Calculated properties

Calculations on ScY2AlN4 in R-3m with GGA-PBEsol yield a formation energy from the elements of -1.7 eV atom⁻¹.
Calculations on SnSiC3 in R-3m with optB88-vdW (remark: doubtful: it includes the strain energy of another functional's geometry) yield a formation energy from the elements of 0.8 eV atom⁻¹.
Calculations on Ti6Ga2BC in C2/m with r2SCAN+SOC (remark: doubtful: it includes the strain energy of another functional's geometry) yield a formation energy from the elements of -0.7 eV atom⁻¹.
Calculations on Mg3N2 in R-3c with TPSS (remark: doubtful: it includes the strain energy of another functional's geometry) yield a formation energy from the elements of -0.8 eV atom⁻¹. Measurements on Mg3N2 (Ia-3) find a formation enthalpy of -461.1 kJ/mol (298 K).
Calculations on AuGaS2 in P42/m with MACE-MPA-0 (machine-learned potential) yield a formation energy from the elements of -0.4 eV atom⁻¹.
With HSE, we obtain for Ca2LaS3 in P-3m1 a formation energy from the elements of -2.3 eV atom⁻¹.
With DFT-LDA, we obtain for W4AlC2As in P-6m2 (remark: doubtful: it includes the strain energy of another functional's geometry) a formation energy from the elements of 0.1 eV atom⁻¹.
With r2SCAN+SOC, we obtain for Sc3InBN5 in Imm2 a formation energy from the elements of -0.9 eV atom⁻¹.
With r²SCAN, we obtain for Ti2CuGe in P4/mmm a formation energy from the elements of -0.4 eV atom⁻¹.
With r²SCAN, we obtain for K2Li2TiSe4 in C222 a formation energy from the elements of -1.5 eV atom⁻¹.
With rev-vdW-DF2, we obtain for MnRh2Sn in I4/mmm a formation energy from the elements of -0.4 eV atom⁻¹.
With r²SCAN, we obtain for MgSc2Cd in Fm-3m a formation energy from the elements of -0.2 eV atom⁻¹.
Calculations on LiCd2InTe4 in I-42m with AM05 yield a formation energy from the elements of -0.5 eV atom⁻¹.
With rVV10, we obtain for Sn3S2Se4 in P-3m1 a formation energy from the elements of -0.4 eV atom⁻¹.
With PET-OMat-S+D3(BJ) (machine-learned potential), we obtain for Li2Ga2S3Se in C2 a formation energy from the elements of -1.1 eV atom⁻¹.
Calculations on Mg4Pd2GaAl in P-6m2 with GGA-PBEsol yield a formation energy from the elements of -0.5 eV atom⁻¹.